DFT results

formula, space group, theory, remark, formation energy [eV per atom]
BiSbSe2Te, R3m, PBEsol+D3, -, -0.26
BaCr2Ga2O7, C2/c, PBE+U, -, -2.32
platinum palladium silicide (Pt3PdSi4), Pm, r²SCAN+rVV10, doubtful: it includes the strain energy of another functional's geometry, -0.66
Cu3PSb, Pmm2, DFT (PBEsol), -, 0.07